Simulation summary

- Ba$_{3}$Ga$_{3}$N$_{5}$ (P-1, #2): the Wannier-Mott model (on r2SCAN's masses and permittivity) excitonic binding energy E$_{B}$ from the Mott–Wannier model 0.071 eV, exciton radius in the hydrogenic Wannier-Mott model 16.0 Å
- AlSeBr (R3m, #160): the Wannier-Mott model (on r2SCAN's masses and permittivity) excitonic binding energy E$_{B}$ from the Mott–Wannier model 0.152 eV, exciton radius in the hydrogenic Wannier-Mott model 11.5 Å
- Sn(NH$_{3}$)ICl (P1, #1): the Wannier-Mott model (on r2SCAN's masses and permittivity) excitonic binding energy E$_{B}$ from the Mott–Wannier model 0.316 eV, exciton radius in the hydrogenic Wannier-Mott model 5.5 Å
- GaSeBr (Pnnm): the Wannier-Mott model (on r2SCAN's masses and permittivity) excitonic binding energy E$_{B}$ from the Mott–Wannier model 0.123 eV, exciton radius in the hydrogenic Wannier-Mott model 11.6 Å